Calculated properties

Q: What does rev-vdW-DF2//r2SCAN+rVV10 give for XeF2 on the dehydroxylated, siloxane-bridged α-quartz SiO2(0001) surface (molecularly adsorbed at 0.70 per nm²) (remark: not checked against measurements)?
A: The adsorption energy E_ads (negative = exothermic) is -0.27 eV.

Q: What does ωB97M-V//r2SCAN+rVV10 give for adsorption system of N2 on hydroxylated Al2O3(0001) (α phase), 15.3 bridging OH nm^-2 (molecularly adsorbed at 0.73 per nm²) (remark: not checked against measurements)?
A: The adsorption energy E_ads (negative = exothermic) is -0.15 eV.

Task: estimate the HSE06-D3//r2SCAN+rVV10 result for EtOH adsorbed on Si(100)-(2×1), with one H on each dimer atom (coverage 0.85 per nm², intact) (remark: not checked against measurements).
Answer: adsorption energy E_ads (negative = exothermic) -0.33 eV

Task: estimate the RPA@PBEsol//r2SCAN+rVV10 result for EtOH adsorbed on fluorinated monoclinic HfO2(001), with 7.6 bridging F per nm² (molecularly adsorbed at 0.95 per nm²) (remark: not checked against measurements; one of several forms of this termination; the surface is metastable, as it has a lower form).
Answer: adsorption energy E_ads (negative = exothermic) -1.45 eV